| formula | case | functional | remark | result |
|---|---|---|---|---|
| atomic N adsorbed on β-Si3N4(0001) with 6.0 F and 6.0 NH per nm² | surface coverage 0.67 /nm² | r2SCAN+rVV10 | a bond of the surface opens | shortest bond from adsorbate N to surface Si 1.70 Å; shortest bond from adsorbate N to surface N 1.34 Å |
| amorphous In-Ga oxide (In:Ga = 3:1) | In atom (bonded to 6 O; 3.78 Å from the defect) at an O vacancy (charge +2; the missing O was bonded to 2 In and 2 Ga; nearest metals In at 2.2 Å, Ga at 2.4 Å, In at 2.5 Å, Ga at 2.6 Å and Ga at 3.4 Å) | HSE06 on r2SCAN geometries | such values missed their lab check, which had only other elements; a learned potential made the glass; includes a lasting rearrangement of the glass | quadrupole coupling C_Q of ¹¹⁵In 175 MHz |
| the reaction MoH2* + H* → MoH* + H2* on Mo(110) | - | rev-vdW-DF2 | this method puts whole depositions too far uphill | reaction energy (each species adsorbed separately) 1.01 eV |
| CH₃CH₂CH₂CH* dissociation to CH₃CH₂CH₂C* and H* on NiSi(010) with mixed Ni/Si termination (indexed with b < a < c) | - | r2SCAN+rVV10//rev-vdW-DF2 | the same calculation in rev-vdW-DF2 missed its lab check | activation barrier from the adsorbed reactant 0.91 eV |
| aqueous conversion of C6H6O7²⁻ (singlet, closed by a hydrogen bond from an acidic OH to another of its oxygens, protonated at alcohol O and carboxyl O) to C6H6O7²⁻ (singlet, protonated at alcohol O and carboxyl O) | ligand, in any protonation state: citrate | ωB97M-V/SMD//B3LYP-D4 with no outer waters | not checked against measurements | standard Gibbs energy change at 25 °C 19.9 kJ/mol |
| a-SiO₂ (1.4 free OH nm⁻²) | etch step (*O)3Si(OH) + HF(g) → (*O)2SiF(OH) + *OH (HF breaking the Si-O back bond), four-coordinate Si site, Si-O = 1.62/1.63/1.65/1.66 Å in the initial state, 1.66 Å bond dissociates, 1.45 nm² periodic cell | transition-state theory on RPBE//r2SCAN+rVV10 | r2SCAN+rVV10 missed its lab check on barriers; one patch of a glass that a learned potential made; one site of one small amorphous model; the surface is metastable, as it has a lower form | log10 of the rate of crossing the barrier in s⁻¹ (from the gas at 1 Torr, per free site, 25 °C) -11.2; log10 of the rate of crossing the barrier in s⁻¹ (from the gas at 1 Torr, per free site, 250 °C) -5.4; log10 of the rate of crossing the barrier in s⁻¹ (from the gas at 1 Torr, per free site, 600 °C) -2.2 |
| gas-phase reaction TiCp(NMe2)3 + H2 → TiCpH(NMe2)2 + HNMe2 | - | CCSD(T)//PBE0-D3(BJ) | not checked against measurements | activation enthalpy at 298 K (one step, from separated reactants) 125.6 kJ/mol |
| H₂S adsorbed on the clean α-Al₂O₃(0001) surface | coverage 0.73 per nm², reacted: split into SH (on Al) and H (on O), 1 S-H bond opened | RPBE-D3//r2SCAN+rVV10 | not checked against measurements; other products may be lower | reactive adsorption energy from the gas (negative if exothermic) -1.56 eV |
| single Cu adatom on Cu(110) under 3% biaxial compressive strain | - | RPBE | the same calculation in r2SCAN+rVV10 missed its lab check on metal adatoms | adsorption energy from the free atom (negative if bound) -2.746 eV |
| amorphous HfO₂ film on amorphous InGaZn₄O₇ | added N atom (bonded to 1 N at 1.51 Å, 2 Zn at 1.97 to 1.98 Å and 1 Hf at 2.16 Å; 1.1 Å into the amorphous InGaZn4O7 from the interface) at an O vacancy with 2 N in place of 2 O beside it (charge +2; 0.8 Å into the amorphous InGaZn4O7 from the interface) in a stack | r2SCAN ΔSCF on HSE06 geometries | atoms' shifts narrowly missed their lab check; one small model of the interface; includes a wider rearrangement of the stack; atoms move off their sites | core-level N 1s binding energy (from the valence band maximum of amorphous InGaZn4O7, calibrated to one measured line) 396.00 eV |
| clean W(110) surface | bis(cyclopentadienyl)dihydridomolybdenum adsorbed on a full inhibitor layer of acetylacetone (enol) (bound by Hacac → C5H7O2* + ½ H2; 2.7 per nm²), cell footprint 1.48 nm² | optB88-vdW//r2SCAN+rVV10 | not checked against measurements | molecular adsorption energy (negative if bound) -0.68 eV |
| amorphous In-Ga-Zn oxide (In:Ga:Zn = 4:1:1) | O atom (bonded to 2 In and 1 Ga; 1.66 Å from the defect) at interstitial H (charge +1; as a hydroxyl; nearest metals In at 2.7 Å, Ga at 2.7 Å, In at 2.7 Å, In at 2.8 Å and In at 2.9 Å) | r2SCAN | not checked against measurements; a learned potential made the glass; without the cell's charged background, about 0.2 eV higher per unit of positive charge; with the core hole its sign may differ | initial-state O 1s binding-energy shift (relative to its element's mean in the defect-free film) 0.50 eV; initial-state O 1s binding-energy shift (relative to the same atom without the defect) 0.43 eV |
| gaseous Hf(NMe2)4(py) | py: pyridine | PBE0-D3(BJ) | - | shortest Hf-N distance (centre to ligand) 2.048 Å; longest Hf-N distance (centre to ligand) 2.507 Å; intrinsic atomic orbital charge on the central Hf 1.36 e; Bader charge on the central Hf 2.49 e |
| the reaction CNC(CH3)(O)NC* → CH3C(O)NC* + CN* on Rh(111) | - | optB88-vdW//rev-vdW-DF2 | not checked against measurements | reaction energy (each species adsorbed separately) -0.81 eV |
| Sr-doped polar orthorhombic ZrO₂ (Pca2₁) with Sr on 6.25% of cation sites and charge-compensating vacancies on 3.12% of O sites | (001) film, equibiaxial strain 0%, one SQS realization, cell contents Zr₃₀Sr₂O₆₂ | r2SCAN+rVV10 | - | density 5.885 g/cm³; effective polar phonon frequency 293 cm-1 |
| an isolated pair of neutral Ar and Br atoms | lowest electronic state found, relative to the separate atoms | scalar-relativistic LDA | not checked against measurements | interaction energy (1.1 Å apart) 80.23 eV; interaction energy (1.2 Å apart) 53.05 eV; interaction energy (1.3 Å apart) 35.54 eV; interaction energy (1.4 Å apart) 24.38 eV; interaction energy (1.5 Å apart) 17.19 eV; interaction energy (1.6 Å apart) 12.04 eV |
| a single Ir adatom on Ir(111) with Sn in a quarter of its top layer | - | r2SCAN+rVV10 | not checked against measurements; the added element's arrangement is assumed | hopping diffusion barrier in the easiest direction 0.558 eV; barrier for exchange with a surface atom 0.615 eV |
| tetragonal GeO₂ | hydrogen in an interstitial position, charge +1, Cs symmetry, local vibrational mode: the highest of 4, mainly a stretch of O-H | HSE06 at r2SCAN's lattice | rough, as the stretch pulls hard on its neighbours | harmonic wavenumber 3384 cm-1 |
| a-InGaZnO (In:Ga:Zn = 3:1:1) | Zn atom (bonded to 4 O; 2.50 Å from the defect) at interstitial H (charge -1; as a hydroxyl; nearest metals Zn at 2.5 Å, Ga at 2.5 Å, Zn at 2.5 Å, In at 2.6 Å and In at 2.8 Å) | r2SCAN | not checked against measurements; a learned potential made the glass; it may ionize in a larger cell; metals trap two of the electrons, and in HSE06 such forms are almost never as stable as charge +1; includes a lasting rearrangement of the glass; without the cell's charged background, about 0.2 eV higher per unit of positive charge; with the core hole its sign may differ | initial-state Zn 1s binding-energy shift (relative to its element's mean in the defect-free film) 0.43 eV; initial-state Zn 1s binding-energy shift (relative to the same atom without the defect) 0.30 eV |
| a-InGaO (In:Ga = 1:5) | O atom (bonded to 1 In and 2 Ga; 3.47 Å from the defect) at an O vacancy holding one H (charge +1; as H on metal; the missing O was bonded to 3 Ga; nearest metals Ga at 2.0 Å, Ga at 2.2 Å, Ga at 2.7 Å, Ga at 3.0 Å and Ga at 3.3 Å) | LAK on r2SCAN geometries | such values missed their lab check; a learned potential made the glass; includes a lasting rearrangement of the glass | quadrupole coupling C_Q of ¹⁷O 5.40 MHz |
| perovskite phase of CaTiO₃ | (001) film at -3% biaxial strain, space group Pm, pseudocubic axes a ≤ b, single domain at 0 K and fixed strain | LDA | the same calculation in r2SCAN+rVV10 missed its lab check; the cell is polar, so this may be a frozen ferroelectric's response; r2SCAN+rVV10 overestimates undoped CaTiO3's permittivity | permittivity between fields of ±1 MV/cm (normal to the film) 59.7; polarization induced by 1 MV/cm (normal to the film, in the stiffer sense) 4.09 μC/cm²; energy density stored at 1 MV/cm (normal to the film, in the stiffer sense) 1.96 J/cm³ |
| clean Ru(0001) surface | Cl atom (bonded to Hf) of intact adsorbed HfCl4, at a coverage of 0.99/nm² | r2SCAN+rVV10 | - | bond length Cl-Hf 2.34 Å; height above the adsorbate-free surface's top heavy atom 3.9 Å |
| clean AlN(101̄0) surface | surface N atom (bonded to H and 3 Al; level with the adsorbate-free surface's top heavy atom; one of 2 alike) beside reacted H2O2 (split into O2 (on Al) and 2 × H (on N)), at a coverage of 1.08/nm² | r2SCAN on r2SCAN+rVV10 geometries | other products may be lower | Bader charge of N (ground state) -2.03 e; Bader charge of N (with the core hole, counting its charge) -1.60 e; range of the initial-state N 1s shifts over the like atoms (highest less lowest) 0.15 eV |
| Ge–Ge bond scission in the Ge model cluster GeH(GeH₃)(OH)–GeH₃ by F⁻(aq) | 3 extra explicit H2O, [etchant] = 1 M, direct route, no adduct | LC-ωPBE-D3(BJ)/SMD//B3LYP-D4 | this method missed its lab check; ωB97M-V's barriers for Ge and SiGe are far above those from measured etch rates | Gibbs energy barrier at 25 °C (largest rise from the reactants or any minimum reached first) 138.9 kJ/mol; log10 of the Eyring rate per bond in s⁻¹ (25 °C, 1 mol/L of etchant) -11.5 |
| a-InGaZnO₄ (cooling rate 3 K/ps) | O atom (of a hydroxyl; neighbours Zn at 1.97 Å (which has 4 O), Zn at 2.05 Å (4 O), In at 2.22 Å (5 O); H at 0.984 Å; 0.98 Å from the defect) at an O vacancy holding two H (charge +2; as one H on metal and a hydroxyl; the missing O was bonded to 3 Ga; nearest metals Ga at 1.6 Å, Ga at 2.1 Å, Ga at 2.7 Å, Ga at 2.9 Å and In at 3.4 Å) | LAK on r2SCAN geometries | such values missed their lab check; a learned potential made the glass; includes a lasting rearrangement of the glass | quadrupole coupling C_Q of ¹⁷O -5.22 MHz; field-gradient asymmetry η 0.19 |
| the reaction SiClF* → SiF* + Cl* on Si-terminated Mo5Si3(110) | - | harmonic transition-state theory on RPBE//rev-vdW-DF2 | - | log10 of the forward rate constant in s⁻¹ (200 °C) 2.2; log10 of the forward rate constant in s⁻¹ (300 °C) 4.0; log10 of the forward rate constant in s⁻¹ (400 °C) 5.3; log10 of the backward rate constant in s⁻¹ (300 °C, per site at unit coverages) 3.4 |
| amorphous In-Zn oxide (In:Zn = 1:2) | In atom (bonded to 5 O; to 6 O without the defect; 3.19 Å from the defect) at an O vacancy (charge 0; the missing O was bonded to 3 In and 1 Zn; nearest metals In at 1.2 Å, Zn at 2.1 Å, In at 2.3 Å, In at 3.1 Å and In at 3.2 Å) | LAK on r2SCAN geometries | such values missed their lab check, which had only other elements; a learned potential made the glass; the structure isn't a minimum in HSE06 | quadrupole coupling C_Q of ¹¹⁵In 246 MHz |
| a-InGaZnO (In:Ga:Zn = 5:1:3) | In atom (bonded to 6 O at 2.11 to 2.40 Å) (the higher in coupling of 2 such), quenched, defect-free, sample ID 1 | r2SCAN | such values missed their lab check, which had only other elements; a learned potential made the glass | quadrupole coupling C_Q of ¹¹⁵In 102 MHz; field-gradient asymmetry η 0.83 |
| [Sc(H₂O)₇]3+ in water | capped octahedral, singlet | ωB97M-V/SMD//B3LYP-D4 with no outer waters | - | intrinsic atomic orbital charge on Sc 1.55 e; mean intrinsic atomic orbital charge per water ligand 0.21 e; intrinsic atomic orbital charge on the most positive H 0.447 e |
| Ga vacancy near the interface of Al2O3 on GaN(0001) | depth 1.6 Å in GaN, interface 2 = N-polar (0001̄) GaN meeting Al₂O₃, 4 N nearest neighbours | r2SCAN | one site in one model; one charge is only metastable; the defect moves or rebonds away from this site; not converged with the cell's size; the same calculation in HSE06 missed its lab check | transition level above valence band of GaN (+4/+3) -0.15 eV |
| wurtzite AlN with Mg on 16.7% of the cation sites and Ta on 8.33% of the cation sites | stress-free, one quasi-random Al36Mg8Ta4N48 cell | r2SCAN+rVV10 | - | density 4.029 g/cm³; effective polar phonon frequency (perpendicular to c) 633 cm-1; effective polar phonon frequency (along c) 569 cm-1 |
| formation of [Cu(NH₂OH)₂(H₂O)]⁺ from [Cu(NH₂OH)(H₂O)₃]⁺ and NH₂OH in water with loss of 2 H₂O | ligand, in any protonation state: hydroxylamine | LC-ωPBE-D3(BJ)/SMD//B3LYP-D4 with no outer waters | the same calculation in ωB97M-V/SMD missed its lab check; the method's mean absolute error on like measurements is 8.8 log units | log10 of the binding constant at 25 °C 6.1 |